A surface O atom (bonded to H and Si, and to B of the adsorbate; donating an H bond to O; 0.2 Å below the adsorbate-free surface's top heavy atom) beside intact adsorbed BH3 on α-quartz SiO2(0001) with 9.7 geminal silanols per nm² (coverage 0.70 per nm²) was studied in PBEsol ΔSCF on r²SCAN+rVV10 geometries (remark: its lab check passed, but had no case like this), where its O 1s BE (vs. E_vac of the adsorbate-free surface, one-point calibration to experiment) equals 539.16 eV and its ΔBE(O 1s) vs. the substrate peak equals 1.18 eV. Within PBEsol ΔSCF on r²SCAN+rVV10 geometries, an O atom (in C9H21O3Ti; bonded to C and Ti) of the adsorbed product of the step Ti(OiPr)4 → Ti(OiPr)3* + OiPr* on bare (-111) surface of monoclinic HfO2 (coverage = 0.76/nm2) (remark: its lab check passed, but had no case like this; the product may have lower forms) is found to have an O 1s BE (vs. E_vac of the adsorbate-free surface, one-point calibration to experiment) of 536.82 eV and a ΔBE(O 1s) vs. the substrate peak of 1.17 eV. A surface O atom (bonded to Zn, and to Hf of the adsorbate; 0.6 Å above the adsorbate-free surface's top heavy atom) beside the adsorbed product of the step O-H* + Hf(NMe2)4 → O-Hf(NMe2)3* + HNMe2 on hydroxylated wurtzite ZnO(0001) with a bridging OH density of 5.6 × 10¹⁴ cm⁻² (coverage = 0.92/nm2) was studied in HSE06 ΔSCF on r²SCAN+rVV10 geometries (remark: its lab check passed, but had no case like this; the slab has an unscreened polarization field; the slab's own field lowers the top's lines by roughly 0.2 eV against the substrate's; the product may have lower forms), where its O 1s BE (vs. E_vac of the adsorbate-free surface, one-point calibration to experiment) equals 532.22 eV and its ΔBE(O 1s) vs. the substrate peak equals -0.90 eV. Within PBEsol ΔSCF on r²SCAN+rVV10 geometries, a surface O atom (bonded to 2 Al, and to Al of the adsorbate; level with the adsorbate-free surface's top heavy atom) beside the adsorbed product of the step O-AlMeCl* + O3 → O-AlCl(CH2-OOOH)* (earlier: AlMe2Cl monomer binds at O-H and loses Me as CH4) on hydroxyl-covered (0001) face of alpha-Al2O3 bearing 15.3 bridged OH groups per square nanometre (coverage = 0.73/nm2) (remark: its lab check passed, but had no case like this; the product may have lower forms) is found to have an O 1s BE (vs. E_vac of the adsorbate-free surface, one-point calibration to experiment) of 534.10 eV and a ΔBE(O 1s) vs. the substrate peak of -0.24 eV. An O atom (bonded to O, and to O of the surface) of intact adsorbed O3 on bare (-111) surface of monoclinic ZrO2 (coverage = 0.75/nm2) was studied in HSE06 ΔSCF on r²SCAN+rVV10 geometries (remark: its lab check passed, but had no case like this; less sure, as electrons probably drifted into a level that the hole pulls down), where its O 1s BE (vs. E_vac of the adsorbate-free surface, one-point calibration to experiment) equals 540.17 eV and its ΔBE(O 1s) vs. the substrate peak equals 4.99 eV. A surface O atom (bonded to H and 2 Ti, and to Ti of the adsorbate; 1.2 Å below the adsorbate-free surface's top heavy atom) beside the adsorbed product of the step O-Ti(OEt)3* + H2O → O-Ti(OH)(OEt)2* + EtOH (earlier: Ti(OEt)4 monomer binds at O-H and loses OEt as EtOH) on TiO2(001) (anatase, hydroxylated, terminal OH at 4.7 nm⁻²) (coverage = 0.78/nm2) was studied in PBEsol ΔSCF on r²SCAN+rVV10 geometries (remark: its lab check passed, but had no case like this; the real surface's full reconstruction is left out; the product may have lower forms), where its O 1s BE (vs. E_vac of the adsorbate-free surface, one-point calibration to experiment) equals 536.90 eV and its ΔBE(O 1s) vs. the substrate peak equals 1.21 eV.